Computed values

r2SCAN+U gives monoclinic Sr2FePtO6 (P21/c, no. 14) an RMS atomic displacement (Pt, a axis, 298 K) of 0.050 Å, a root mean square displacement (RMSD) of Pt along the crystallographic b axis at 298 K of 0.051 Å, an rms thermal displacement of Pt atoms parallel to c at 298 K of 0.050 Å, an RMS atomic displacement (O, a axis, 298 K) of 0.090 Å, a root mean square displacement (RMSD) of O along the crystallographic b axis at 298 K of 0.095 Å and an rms thermal displacement of O atoms parallel to c at 298 K of 0.090 Å.